DFT results

We ran DD-PBE0 on HSE06 geometries on a Ni_Ti center in rutile TiO₂ [P4₂/mnm] (charge +1, spin 1/2, about C1 symmetry, nucleus: Ni with 6 O at 1.85 to 1.89 Å, part of the defect, 1.85 Å from the atom with the most spin) (remark: transition-metal guests' couplings missed their lab check; this charge is never the stable one; the ground state is unsure) and found that its isotropic ⁶¹Ni hyperfine coupling a is 16.2 MHz and its axial ⁶¹Ni hyperfine coupling b (A∥ = a + 2b) is -2.61 MHz.